Calculated properties

Formula	System	Method	Remark	Result
aqueous [TiOCl3(H2O)2]⁻	octahedral, singlet	ωB97M-V/SMD//B3LYP-D4 with 12 explicit outer waters	-	total intrinsic atomic orbital charge on the outer waters -0.06 e
CHCHC on the (111) surface of nickel	-	r²SCAN+rVV10//rev-vdW-DF2	the same calculation in rev-vdW-DF2 missed its lab check	formation energy (against CH4(g) and H2(g)) 4.09 eV